Q: What does DFT-r2SCAN give for rhombohedral BaSbO3 (space group No. 148)?
A: The density is 6.68 g/cc.

Task: estimate the DFT-r2SCAN result for orthorhombic CaAg3F6 (space group No. 65) (remark: elastically unstable).
Answer: density 5.03 g/cc

Q: What does DFT-r2SCAN give for Ti6VSb (space group Amm2)?
A: The density is 5.45 g/cc.

Q: What does DFT-r2SCAN give for URh2Zn20 (space group Fd-3m)?
A: The density is 8.34 g/cc.

Q: What does DFT-r2SCAN give for orthorhombic CaMg5 (space group No. 65)?
A: The density is 1.76 g/cc.

Task: estimate the r2SCAN+rVV10 result for tetragonal ordered AuGa0.5Al0.5Se2 (space group No. 82).
Answer: density 6.97 g/cc

Task: estimate the DFT-r2SCAN result for AgIn2Ga9 (space group P4/mmm) (remark: elastically unstable).
Answer: density 6.78 g/cc

Task: estimate the r2SCAN+rVV10 result for C4H7InO5 (space group Cmcm).
Answer: density 2.40 g/cc